Calculated properties

r²SCAN on r²SCAN+rVV10 geometries run on NiSi(010) (clean surface, Pnma indexing, b = shortest axis), intact adsorbed GaMe3, coverage 0.89 per nm² (remark: the thin slab distorts; the surface is metastable, as it has a lower form; at best metastable, as a reacted form is lower) finished: work function with the adsorbate = 4.50 eV